DFT results

[optB88-vdW//rev-vdW-DF2] elementary step Si2H6* + F* ⟶ SiH3SiH2* + HF* on F-precovered Mo(110) at 7.1 F per nm², cell cross-section 1.12 nm^2 (remark: not checked against measurements; the layer rearranges into a higher form than its reference, and a lower one may exist; an adsorbate has partly split; an adsorbed state may be short-lived; it may split as it lands): reaction energy (each species adsorbed separately) = 1.09 eV
[optB88-vdW//rev-vdW-DF2] Me-amd* + SiH* formation from SiHN(C(CH3)(NCH3))(CH3)* on (110)-oriented, Co/Si-terminated CoSi2, Me-amd: N,N'-dimethylacetamidinate (remark: not checked against measurements): reaction energy (each species adsorbed separately) = -0.41 eV
[RPBE//rev-vdW-DF2] cleavage of AlBrCl* into AlCl* + Br* on a D0₂₃ ZrAl3(110) slab terminated by Al (remark: this method puts whole depositions too far uphill): reaction energy (each species adsorbed separately) = -0.02 eV
[r2SCAN+rVV10//rev-vdW-DF2] N,N'-dimethylacetamidinate transfer from adsorbed Al(N(CH3)2)(Me-amd) to the Al/Ru-terminated RuAl(110) surface leaving adsorbed Al(N(CH3)2), Me-amd: N,N'-dimethylacetamidinate (remark: this method puts whole depositions too far uphill; the slab's lower magnetic state isn't used): reaction energy (each species adsorbed separately) = 0.41 eV
[RPBE//rev-vdW-DF2] Al(CH2CHCH2)(CH3)(a) → Al(CH2CHCH2)(a) + CH3(a) at the Al-terminated NiAl(100) surface (remark: this method puts whole depositions too far uphill): reaction energy (each species adsorbed separately) = -0.25 eV
[rev-vdW-DF2] CH3CH2OH* → CH3CH2O* + H* on Ru(0001) precovered with 1.3 dmbd nm⁻², 1.59 nm² cell, dmbd: 2,3-dimethylbutadiene (remark: not checked against measurements): reaction energy (each species adsorbed separately) = -0.69 eV
[r2SCAN+rVV10] a-SiBCN (8 at.% H, Si28B24N54C8H10 supercell), reaction Si-C + CH3OH → Si-OCH3 + H-C of one molecule with one Si-C bond, at one 1.93 Å Si–C linkage selected for a low-energy saddle point, target Si bonded to 3 N and 1 C, leaving C to 2 B and 2 Si, with Si–C–X angles of 95°, 112° and 129° (remark: this method missed its lab check on reaction energies; the glass is a bond-switching model; other bonds change too; this glass's gap and easiest reactions may be those of defects): reaction energy (from the free gas and the empty glass, negative if favourable) = -0.41 eV
[rev-vdW-DF2 on r2SCAN+rVV10 geometries] InGaZnO4 (amorphous), reaction In-O + HBr → In-Br + H-O of one molecule with one In-O bond, single typical site, bond length 2.2 Å, first shell of target In: 5 O, of leaving O: 2 Zn and 2 In, angles to the bond at O: 103°, 104°, 105° (remark: the same calculation in r2SCAN+rVV10 missed its lab check on reaction energies; a learned potential made the glass; other bonds change too; the search is unsure in glasses with a metal; the molecule falls apart with no barrier): reaction energy (from the free gas and the empty glass, negative if favourable) = 1.61 eV
[HSE06-D3(BJ)//r2SCAN+rVV10] GaN(10-10) with coadsorbed NH2 (one on each surface Ga) and H (one on each surface N), etch step *Ga + *NH2 + HF(g) + HF(g) → *Ga-F + HF(g) + NH3(g) (HF turning NH2 into NH3, with a second HF as the proton's relay), supercell cross-section 0.99 nm² (remark: not checked against measurements): reaction energy (from the separated reactants to the separated products) = -0.84 eV, reaction energy (from the separated reactants to the adsorbed products, before desorption) = -1.75 eV, desorption energy of both gaseous products = 0.91 eV
[rev-vdW-DF2] the reaction H2* + Cl* → HCl* + H* on Si-terminated PtSi(011) (axes b < a < c) precovered with 6.3 Cl per nm², 1.58 nm² cell (remark: not checked against measurements; the layer rearranges into a higher form than its reference, and a lower one may exist; the surface itself rearranges): reaction energy (each species adsorbed separately) = 0.03 eV
[RPBE//rev-vdW-DF2] H2O* + Cl* -> HCl* + OH* on Al/Cu-terminated η2 CuAl (001) (lattice parameters b < c < a) (remark: not checked against measurements): reaction energy (each species adsorbed separately) = 0.88 eV
[r2SCAN+rVV10] organosilicate glass (SiCOH) with one methyl group to three Si (modelled as Si30C10O55H30), reaction Si-O + HBr → Si-Br + H-O of one molecule with one Si-O bond, at one 1.62 Å bond picked as typical, with the attacked Si bonded to 4 O, and the leaving O to 2 Si at an angle of 137° to the bond (remark: this method missed its lab check on reaction energies; the glass is a bond-switching model; the attacked bond doesn't fully break): reaction energy (from the free gas and the empty glass, negative if favourable) = 1.22 eV